With r²SCAN+rVV10, we obtain for the reaction PH3(g) → PH2* + H* (dissociative adsorption) at two neighbouring atoms of a step's edge (bare Si and bare Si) on otherwise hydrogen-covered silicon (001)-(2×1) surface with SB steps in the nonrebonded configuration (4.73 nm² surface cell) a d(P–Si) at the TS (bond formed) of 2.26 Å, a d(H–Si) at the TS (bond formed) of 2.05 Å, a d(P–H) at the TS (bond cleaved) of 1.57 Å and a lower bound on the imaginary mode frequency at the first-order saddle point of 334 cm⁻¹.